When Ba7Bi8O24 [R32] is calculated with r2SCAN, the spectral width of the transparent region above the lowest plasmon frequency is 0.00 eV, the width of the hyperbolic energy window is 0.00 eV, the CIELAB chroma is 16, the color coordinate L* is 35, the a* is -4 and the b* (yellowness/blueness) is -15.
When Y₆SbS₆ [No. 148] is calculated with r2SCAN, the spectral width of the transparent region above the lowest plasmon frequency is 0.00 eV, the width of the hyperbolic energy window is 0.00 eV, the CIELAB chroma is 23, the color coordinate L* is 40, the a* is -6 and the b* (yellowness/blueness) is -23.
We ran r2SCAN on Sr₃LaTiNb₃O₁₂ [No. 166] and found that its spectral width of the transparent region above the lowest plasmon frequency is 2.58 eV, its width of the hyperbolic energy window is 0.00 eV, its CIELAB chroma is 73, its color coordinate L* is 55, its a* is 35 and its b* (yellowness/blueness) is 65.
When Y₅ZrN₄F₄ [No. 10] is calculated with r²SCAN+D4, the spectral width of the transparent region above the lowest plasmon frequency is 0.99 eV, the width of the hyperbolic energy window is 1.42 eV, the CIELAB chroma is 8, the color coordinate L* is 72, the a* is -5 and the b* (yellowness/blueness) is 6.
When Cu₂SCl [No. 31] is calculated with r2SCAN, the spectral width of the transparent region above the lowest plasmon frequency is 0.09 eV, the width of the hyperbolic energy window is 0.00 eV, the CIELAB chroma is 11, the color coordinate L* is 34, the a* is 0.00 and the b* (yellowness/blueness) is 11.
When CuZnS₂ [No. 122] is calculated with r2SCAN, the spectral width of the transparent region above the lowest plasmon frequency is 0.18 eV, the width of the hyperbolic energy window is 0.00 eV, the CIELAB chroma is 29, the color coordinate L* is 30, the a* is 28 and the b* (yellowness/blueness) is -6.
When NaCu3S8 [R-3] is calculated with r2SCAN, the spectral width of the transparent region above the lowest plasmon frequency is 0.00 eV, the width of the hyperbolic energy window is 0.00 eV, the CIELAB chroma is 28, the color coordinate L* is 38, the a* is 21 and the b* (yellowness/blueness) is -18.
When Na₃AuB₃H₃ [No. 204] is calculated with r2SCAN, the spectral width of the transparent region above the lowest plasmon frequency is 0.56 eV, the width of the hyperbolic energy window is 0.00 eV, the CIELAB chroma is 61, the color coordinate L* is 59, the a* is 12 and the b* (yellowness/blueness) is 59.
We ran r2SCAN on RbBa3O2 [P21/m] and found that its spectral width of the transparent region above the lowest plasmon frequency is 1.73 eV, its width of the hyperbolic energy window is 0.00 eV, its CIELAB chroma is 76, its color coordinate L* is 57, its a* is 24 and its b* (yellowness/blueness) is 73.
We ran r2SCAN on SrAg₆Al₄Ge₂O₁₂ [No. 8] and found that its spectral width of the transparent region above the lowest plasmon frequency is 1.57 eV, its width of the hyperbolic energy window is 1.83 eV, its CIELAB chroma is 54, its color coordinate L* is 56, its a* is 44 and its b* (yellowness/blueness) is 33.
When Pd2PtAl6 [P-3m1] is calculated with r2SCAN, the spectral width of the transparent region above the lowest plasmon frequency is 0.00 eV, the width of the hyperbolic energy window is 0.00 eV, the CIELAB chroma is 27, the color coordinate L* is 94, the a* is -8 and the b* (yellowness/blueness) is 25.
When Si7C8P [F-43m] is calculated with r2SCAN, the spectral width of the transparent region above the lowest plasmon frequency is 0.16 eV, the width of the hyperbolic energy window is 0.00 eV, the CIELAB chroma is 28, the color coordinate L* is 37, the a* is 24 and the b* (yellowness/blueness) is -14.
When rock salt HfN [No. 225] is calculated with r2SCAN, the spectral width of the transparent region above the lowest plasmon frequency is 0.13 eV, the width of the hyperbolic energy window is 0.00 eV, the CIELAB chroma is 5, the color coordinate L* is 97, the a* is -1 and the b* (yellowness/blueness) is 5.
When Cu₂H [No. 164] is calculated with r2SCAN, the spectral width of the transparent region above the lowest plasmon frequency is 0.00 eV, the width of the hyperbolic energy window is 0.39 eV, the CIELAB chroma is 15, the color coordinate L* is 82, the a* is -3 and the b* (yellowness/blueness) is 14.
When CaTi₂O₄ [No. 63] is calculated with r2SCAN, the spectral width of the transparent region above the lowest plasmon frequency is 2.28 eV, the width of the hyperbolic energy window is 1.22 eV, the CIELAB chroma is 17, the color coordinate L* is 62, the a* is 5 and the b* (yellowness/blueness) is 16.
We ran r2SCAN on SrTm₅MgS₈ [No. 71] and found that its spectral width of the transparent region above the lowest plasmon frequency is 0.25 eV, its width of the hyperbolic energy window is 0.02 eV, its CIELAB chroma is 18, its color coordinate L* is 36, its a* is 17 and its b* (yellowness/blueness) is 7.